DFT results

compound & space group & method & calculated least direct gap [eV] \\
\hline
NaLaSe₂ & R3̄m, No. 166 & HSE06 hybrid DFT & 3.41 \\
germanium difluoride & P2₁2₁2₁, No. 19 & HSE06 hybrid DFT & 5.56 \\
LiAl₃B₂O₈ & P2₁/c, No. 14 & r2SCAN meta-GGA & 7.41 \\
ZrSBr & F4̄3m, No. 216 & r2SCAN meta-GGA & 0.50 \\